Calculated properties

[LAK + defect scattering theory] tetragonal WSi2 (tungsten silicide) [I4/mmm, tetragonal], F at an interstitial site (remark: not checked against measurements; only the initial slope, as a whole at.% may add far less; may not be converged with the cell's size): isotropic average of the dilute-limit defect resistivity per at.% = 17.6 μΩ cm per at.%
[HSE06 ΔSCF on r²SCAN+rVV10 geometries] SiO2 (amorphous, 4.1 surface OH per nm²), O atom (in a molecule with no bond to the surface; bonded to H and C; donating an H bond to O) of intact adsorbed acetylacetone (enol), areal coverage of 0.69 per square nanometer (remark: not checked against measurements; one small patch, and a learned potential made the glass; the surface is metastable, as it has a lower form): core-level O 1s binding-energy shift (relative to O bonded to H and C in gaseous Hacac) = 0.09 eV